Simulation summary

Task: estimate the HSE06 result for spinel MgIn2O4 [Fd-3m].
Answer: electronic dielectric constant 3.50, refractive index (RI) 1.87, Δn 0.000, sub-gap reflectivity R 0.092 and electronic polarisability 9.72 Å³ per formula unit

Q: What does r2SCAN+U and HSE06 give for FeGe2LiO6 [C2/c, #15] (remark: has imaginary modes)?
A: The electronic dielectric constant is 3.55, the refractive index (RI) is 1.88, the Δn is 0.070, the sub-gap reflectivity R is 0.094, the electronic polarisability is 12.5 Å³ per formula unit and the ω_LO,max is 953 cm^-1.

Q: What does HSE06 give for CaHf2WO8 [Cmmm]?
A: The electronic dielectric constant is 4.37, the refractive index (RI) is 2.09, the Δn is 0.081, the sub-gap reflectivity R is 0.124 and the electronic polarisability is 19.1 Å³ per formula unit.

Task: estimate the r2SCAN result for delafossite-type CuN2Nb.
Answer: electronic dielectric constant 16.5, ionic part of the relative permittivity 350, refractive index (RI) 4.07, Δn 0.511, sub-gap reflectivity R 0.366 and electronic polarisability 9.91 Å³ per formula unit

Task: estimate the r2SCAN result for O12P3TiV [R3c, #161] (remark: has imaginary modes).
Answer: electronic dielectric constant 4.60, refractive index (RI) 2.14, Δn 0.110, sub-gap reflectivity R 0.132, electronic polarisability 29.0 Å³ per formula unit and ω_LO,max 1266 cm^-1

Q: What does r2SCAN give for MgTeO3 [Pnma]?
A: The electronic dielectric constant is 4.32, the ionic part of the relative permittivity is 10.3, the refractive index (RI) is 2.08, the Δn is 0.189, the sub-gap reflectivity R is 0.123 and the electronic polarisability is 7.60 Å³ per formula unit.

Q: What does HSE06 give for MnO4Rh2 [Fd-3m, #227]?
A: The electronic dielectric constant is 5.76, the refractive index (RI) is 2.40, the Δn is 0.000, the sub-gap reflectivity R is 0.170 and the electronic polarisability is 11.8 Å³ per formula unit.

Task: estimate the r2SCAN and r2SCAN+rVV10 result for Na(CH4ON2)Cl·H2O [C2].
Answer: electronic dielectric constant 2.31, ionic part of the relative permittivity 1.97, refractive index (RI) 1.52, Δn 0.080, sub-gap reflectivity R 0.043 and electronic polarisability 10.1 Å³ per formula unit